DFT results

[r2SCAN] Σ93 (825)[11-2] symmetric tilt grain boundary in fcc Ir (remark: this method missed its lab check): GBE = 1.845 J/m2, excess volume per unit interface area = 0.36 Å